{"formula": "TiHf2VO8", "sg": "C222", "xc": "PBEsol", "electronic DOS in a window of about ±0.4 eV centered on the Fermi energy [states/eV per atom]": 0.289, "DOS spin polarization near EF [%]": 90.43, "largest atomic spin magnetic moment [Bohr magnetons]": 0.808}
{"formula": "Ca4Cu8GaGeAs6", "sg": "I-42m", "xc": "r²SCAN", "remark": "doubtful", "electronic DOS in a window of about ±0.4 eV centered on the Fermi energy [states/eV per atom]": 0.295}
{"formula": "Ta11Cr", "sg": "Cmmm, #65", "case": "(100) biaxial strain, ε∥ = +1.6%, ε⊥ = 0", "xc": "r²SCAN", "electronic DOS in a window of about ±0.4 eV centered on the Fermi energy [states/eV per atom]": 1.231, "E_strained − E_unstrained [meV atom⁻¹]": 12.03, "mean biaxial stress (tension positive) [GPa]": 6.609}
{"formula": "VPt2SSe5", "sg": "P3m1, #156", "case": "NM calculation", "xc": "r2SCAN+rVV10", "electronic DOS in a window of about ±0.4 eV centered on the Fermi energy [states/eV per atom]": 0.491}
{"formula": "Fe2PdNi5", "sg": "Pbam, #55", "xc": "r²SCAN", "electronic DOS in a window of about ±0.4 eV centered on the Fermi energy [states/eV per atom]": 0.642, "DOS spin polarization near EF [%]": -58.78, "largest atomic spin magnetic moment [Bohr magnetons]": 3.196}
{"formula": "PbTa5C3Ge3", "sg": "P3m1, #156", "xc": "LDA", "electronic DOS in a window of about ±0.4 eV centered on the Fermi energy [states/eV per atom]": 0.586}
{"formula": "TiPt3S3Te4Se", "sg": "Cm, #8", "case": "+1.6% equibiaxial strain in (100)", "xc": "rev-vdW-DF2", "electronic DOS in a window of about ±0.4 eV centered on the Fermi energy [states/eV per atom]": 0.339, "E_strained − E_unstrained [meV atom⁻¹]": 4.289, "mean biaxial stress (tension positive) [GPa]": 1.868}
{"formula": "Pu3Al", "sg": "P4mm, #99", "xc": "PBEsol", "electronic DOS in a window of about ±0.4 eV centered on the Fermi energy [states/eV per atom]": 2.464, "largest atomic spin magnetic moment [Bohr magnetons]": 3.557}
{"formula": "Ca2ScFe3O8", "sg": "Cm", "xc": "PBEsol", "electronic DOS in a window of about ±0.4 eV centered on the Fermi energy [states/eV per atom]": 0.533, "DOS spin polarization near EF [%]": -49.38, "largest atomic spin magnetic moment [Bohr magnetons]": 3.474}
{"formula": "Pd5Sn", "sg": "Pmmn", "case": "on the lattice of Pd5Al", "xc": "revTPSS", "electronic DOS in a window of about ±0.4 eV centered on the Fermi energy [states/eV per atom]": 0.695}
{"formula": "IrGe4", "sg": "P3121, #152", "case": "-3% equibiaxial strain in (0001)", "xc": "HISS", "electronic DOS in a window of about ±0.4 eV centered on the Fermi energy [states/eV per atom]": 0.172, "E_strained − E_unstrained [meV atom⁻¹]": 28.13, "mean biaxial stress (tension positive) [GPa]": -9.041}
{"formula": "Nb6V5Ni", "sg": "Immm, #71", "xc": "HSE06", "electronic DOS in a window of about ±0.4 eV centered on the Fermi energy [states/eV per atom]": 0.852}
{"formula": "Mg4Pd2GaAl", "sg": "P-6, #174", "xc": "r²SCAN", "remark": "doubtful: the k-mesh, or the interpolation on it, may be too coarse", "electronic DOS in a window of about ±0.4 eV centered on the Fermi energy [states/eV per atom]": 0.270}
{"formula": "Zr2AlO5", "sg": "Cmcm", "xc": "HSE06", "electronic DOS in a window of about ±0.4 eV centered on the Fermi energy [states/eV per atom]": 0.161}
{"formula": "Hf2CN", "sg": "P4/nmm", "xc": "LDA", "electronic DOS in a window of about ±0.4 eV centered on the Fermi energy [states/eV per atom]": 0.185}
{"formula": "Ga3Al3N5P", "sg": "Pmm2", "xc": "r²SCAN", "electronic DOS in a window of about ±0.4 eV centered on the Fermi energy [states/eV per atom]": 0.030}